[ωB97M-V//ωB97X-D3(BJ)] gaseous HfCpH2, name: (cyclopentadienyl)dihydridohafnium: weight of Hf-centered 5d orbitals in the vertical-ionization hole orbital = 69 %, weight of Hf-centered 6s orbitals in the vertical-ionization hole orbital = 18 %, weight of C-centered 2p orbitals in the vertical-ionization hole orbital = 6 %, portion of the vertically ionised orbital falling outside the shells occupied in the free atoms = 6 %, RMS radius of the orbital vacated by vertical ionization = 1.6 Å
[rev-vdW-DF2//r2SCAN+rVV10] α-cristobalite SiO2(101) with 4.9 single silanols per nm², reaction O-HfCl(OH)2* + H2O → O-Hf(OH)3* + HCl (co-reactant's ligand exchange; following O-H* + HfCl4 → O-HfCl3* + HCl and then O-HfCl3* + H2O → O-HfCl2(OH)* + HCl and then O-HfCl2(OH)* + H2O → O-HfCl(OH)2* + HCl; the grafted Hf is bonded to one O and one OH of the surface), 1.63 nm² cell (remark: r2SCAN+rVV10 missed its lab check on barriers; the saddle may be that of another motion): Ea from the adsorbed state = 0.75 eV, TS energy vs. separated reactants = 0.07 eV, reverse reaction barrier relative to the adsorbed product state = 0.10 eV, energetic span δE, max(Ej − Ei) with state j after state i, desorption included = 1.02 eV
[r2SCAN+rVV10//rev-vdW-DF2] CH2* dissociation to CH* + H* at the (10-11) surface of ruthenium (remark: not checked against measurements): surface reaction energy ΔE, each adsorbate in its own cell = -1.02 eV
[ωB97M-V//ωB97X-D3(BJ)] gas-phase dissociative ionization e⁻ + GaCl3(py) → GaCl2(py)⁺ + Cl + 2 e⁻, py: pyridine (remark: not checked against measurements): thermochemical reaction threshold ΔE(0 K) = 10.52 eV
[rev-vdW-DF2] reaction 7/2 [AlH(CH3)2]2(g) + 1/3 [CuCl]3(g) → CuAl2(s) + 4 Al(CH3)3(g) + Al(CH3)2Cl(g) + 7/2 H2(g) (remark: this method missed its lab check, putting depositions too far uphill): electronic energy of reaction = 0.33 eV, free energy change of the reaction at 200 °C, 1 bar of each gas = -3.06 eV, free energy change of the reaction at 300 °C, 1 bar of each gas = -3.70 eV, free energy change of the reaction at 400 °C, 1 bar of each gas = -4.35 eV
[detailed balance with unit sticking on optB88-vdW//rev-vdW-DF2] NO adsorbed on Al-terminated Al3Ti(110) (remark: the same calculation in rev-vdW-DF2 missed its lab check on binding energies): base-10 logarithm of the desorption rate constant in s⁻¹ at 200 °C = -16.3, base-10 logarithm of the desorption rate constant in s⁻¹ at 300 °C = -10.5, base-10 logarithm of the desorption rate constant in s⁻¹ at 400 °C = -6.4
[HSE06 on r2SCAN geometries] SiC (No. 186), (0001) 1SSF(4,2), 6H polytype, Zhdanov numbers counted towards the Si face, under 3% compressive strain along the plane's normal, counting the work against that constant stress, repeated every 44 Å (remark: not checked against measurements): computed bandgap of the fault-free crystal = 2.748 eV
[HSE06 + a hydrogenic model with r2SCAN's band mass] alpha-Ga2O3 (No. 167), Ti interstitial defect (Ti_i) (remark: a lower state may be missing; not converged with the cell's size; less sure for a partly filled d or f shell; the host's gap may be too narrow; this method missed its lab check): (2+/1+) thermodynamic transition level above the valence band edge = 4.57 eV, (2+/1+) thermodynamic transition level below the conduction band edge = 0.07 eV, (1+/0) thermodynamic transition level above the valence band edge = 4.62 eV, (1+/0) thermodynamic transition level below the conduction band edge = 0.02 eV
[CCSD(T)//ωB97X-D3(BJ)] reaction TiCl2I(g) → TiCl2(g) + I(g) (remark: not checked against measurements): dissociation energy at 0 K = 3.05 eV
[harmonic transition-state theory on rev-vdW-DF2] reaction Ni(acac)* + H* → Ni* + Hacac* on Ni/Si-terminated NiSi(111), Hacac: acetylacetone (enol), acac: acetylacetonate (remark: this method missed its lab check on barriers; the barrier may be far too high, as the path may not begin at the reactant's lowest pose): log10 of the forward rate constant in s⁻¹ at 200 °C, per site at unit coverages = -2.3, log10 of the forward rate constant in s⁻¹ at 300 °C, per site at unit coverages = 0.7, log10 of the forward rate constant in s⁻¹ at 400 °C, per site at unit coverages = 2.8, lg(k_rev/s⁻¹) at 300 °C, site-normalised, unit coverages = 9.1
[harmonic transition-state theory on r2SCAN+rVV10//rev-vdW-DF2] the reaction Ti(CH3)CpCl2* → TiCpCl2* + CH3* on Al-terminated γ-TiAl(110) (remark: the same calculation in rev-vdW-DF2 missed its lab check on barriers; the barrier may be far too high, as the path may not begin at the reactant's lowest pose; DFT didn't follow the whole path; the slab's lower magnetic state isn't used): log10 of the forward rate coefficient in s⁻¹ at 200 °C = 6.1, log10 of the forward rate coefficient in s⁻¹ at 300 °C = 7.3, log10 of the forward rate coefficient in s⁻¹ at 400 °C = 8.1
[DFT (r2SCAN)] monoclinic ZrO2 (No. 14), N-on-O substitution (N_O), on the 4e site with 3 Zr + 1 O neighbours at a mean 2.21 Å: nearest-neighbor N-O distance (charge state +2) = 1.38 Å, Δr(N) from the lattice site, q = +2 = 0.68 Å
[rev-vdW-DF2//r2SCAN+rVV10] hydroxylated (0001) face of hexagonal wurtzite ZnO with OH in bridging positions at 5.6 groups per nm², aniline adsorbed, 1.08 nm² cell (remark: not checked against measurements; includes a rearrangement of the surface; the polar slab has an unscreened field): non-dissociative adsorption energy (negative if bound) = -1.34 eV
[hybrid DFT (HSE06)] bixbyite In2O3, Cu-on-In substitution (Cu_In), charge 0, spin 1, on the In site with 6 O at a mean 2.18 Å, about S6 symmetry, nucleus: In with 6 O at 2.13 to 2.22 Å, 3.3 Å from the atom with the most spin, mean of 6 alike: e²Qq/h of ¹¹⁵In = 121 MHz, EFG asymmetry (Vxx − Vyy)/Vzz = 0.82, integrated spin magnetization in the atom's Voronoi volume = -0.002 electrons, s contribution to the site's PAW-sphere spin magnetisation = -0.002 electrons, p-orbital spin population in the atom's PAW sphere = -0.001 electrons
[r2SCAN+rVV10] bare WC(0001), ending in W, etch step ClF3(g) → Cl (on 3 W) + 3 F (each on 3 W) (ClF3 breaking its Cl-F bond), 0.88 nm² cell (remark: not checked against measurements; no saddle was found): activation energy from the initial state = 0.00 eV
[transition-state theory on r2SCAN+rVV10] dimerized Si(100)-(2×1) surface saturated with one H atom per dimer atom, reaction BCl3 → BCl2* + Cl*, 1.18 nm² cell, gas at 10 Pa (remark: this method missed its lab check on sticking probabilities; with estimated vibrations): lg(r_net / s⁻¹) per site, competing pathways excluded, T = 150 °C = -20.4, lg(r_net / s⁻¹) per site, competing pathways excluded, T = 250 °C = -16.4, lg(r_net / s⁻¹) per site, competing pathways excluded, T = 350 °C = -13.7, lg(r_net / s⁻¹) per site, competing pathways excluded, T = 450 °C = -12.1